HfO2 in Pca21, La on Hf's site next to Y on Hf's site, charge -1, spin 1/2, about C1 symmetry, nucleus: Hf with 7 O at 2.04 to 2.23 Å, 3.02 Å from the atom with the most spin by r2SCAN on HSE06 geometries (remark: this charge is never the stable one; the electron may be partly the host's own) -> Voronoi spin population of the atom -0.005 electrons
3C-silicon carbide in F-43m, zinc at the silicon position, 3C polytype, charge -1, spin 1/2, about C3v symmetry, nucleus: Si with 4 C at 1.84 to 1.90 Å, 4.93 Å from the atom with the most spin, mean of 3 alike by DD-PBE0 on HSE06 geometries -> Voronoi spin population of the atom 0.008 electrons